DFT results

MnCaN3 (Cmcm) by r2SCAN → mean local plus induced spin moment per Mn atom 1.3 μB
IrFeLaGe2 (I-4m2) by r2SCAN → mean local plus induced spin moment per Fe atom 3.11 μB
NiRbSbF6 (P3) by r2SCAN+U → mean local plus induced spin moment per Ni atom 2 μB
Ga2Ir2NiMnTi2 (P-4m2) by r2SCAN → mean local plus induced spin moment per Mn atom 2.55 μB
NbTl2Br6 (P21/c) by r2SCAN+rVV10 → mean local plus induced spin moment per Nb atom 1 μB
La2NiMnO6 (lanthanum nickel manganite) (Fm-3m) by r2SCAN → mean local plus induced spin moment per Ni atom 1.77 μB, mean local plus induced spin moment per Mn atom 3.21 μB
Sc2Ti2BiSb (I4mm) by r2SCAN → mean local plus induced spin moment per Ti atom 1.72 μB
GaNbFe2 (P4/mmm) by r2SCAN → mean local plus induced spin moment per Fe atom 1.78 μB
Fe2AgTlI8 (C2/m) by r2SCAN+U+rVV10 → mean local plus induced spin moment per Fe atom 5 μB
VMgF5 (P21/c) by r2SCAN+U → mean local plus induced spin moment per V atom 2 μB
Mn5AgCl12 (C2/m) by r2SCAN+U+rVV10 → mean local plus induced spin moment per Ag atom 1 μB
Chevrel-phase Mo6BaS8 by r2SCAN → mean local plus induced spin moment per Mo atom 0.29 μB
Mo2CrAgO8 (P-3m1) by r2SCAN+U → mean local plus induced spin moment per Cr atom 3 μB
Rh2MnSe4 (Fd-3m) by r2SCAN → mean local plus induced spin moment per Mn atom 4.86 μB
FeLi4GeO6 (C2) by r2SCAN+U → mean local plus induced spin moment per Fe atom 4 μB
Rb3CoNO3Cl4 (Pnma) by r2SCAN+U → mean local plus induced spin moment per Co atom 3 μB
FeH2I5 (P21/m) by r2SCAN+U+rVV10 → mean local plus induced spin moment per Fe atom 5 μB
OsRa2O4 (I4/mmm) by r2SCAN → mean local plus induced spin moment per Os atom 1.68 μB
RuMgSbO6 (P42nm) by r2SCAN → mean local plus induced spin moment per Ru atom 3 μB
LiPbCrO4 (Imma) by r2SCAN → mean local plus induced spin moment per Cr atom 2.94 μB
FeNiF4 (Pnc2) by r2SCAN+U → mean local plus induced spin moment per Ni atom 2 μB, mean local plus induced spin moment per Fe atom 4 μB
Nd3NiAlS7 (P63) by r2SCAN → mean local plus induced spin moment per Ni atom 1.92 μB
CrCu2Rb2S4 (P42/mcm) by r2SCAN → mean local plus induced spin moment per Cr atom 2 μB
CoAlW2O8 (P-1) by r2SCAN → mean local plus induced spin moment per Co atom 2.75 μB
Na3Cu(NO3)(P2O7)·3H2O (P21/m) by r2SCAN+U → mean local plus induced spin moment per Cu atom 1 μB
FeZnP2O7 (P-1) by r2SCAN+U → mean local plus induced spin moment per Fe atom 4 μB
FrGdHgS3 (Cmcm) by r2SCAN+rVV10 → mean local plus induced spin moment per Gd atom 7 μB
SrSnIrO6 (P-31c) by r2SCAN → mean local plus induced spin moment per Ir atom 2.83 μB
AlFeF5 (Immm) by r2SCAN+U → mean local plus induced spin moment per Fe atom 4 μB
V2Sc2Ge2N (I4/mmm) by r2SCAN (remark: With all its spins parallel, the crystal lies 106 meV per spin above this order in r2SCAN, which is far more than in the model. So its spins don't follow the model, and none of these values can be relied on) → mean local plus induced spin moment per V atom 2.01 μB
PtBiBa2O6 (Fm-3m) by r2SCAN → mean local plus induced spin moment per Pt atom 0.52 μB
CoTa2O6 (P42/mnm) by r2SCAN+U → mean local plus induced spin moment per Co atom 3 μB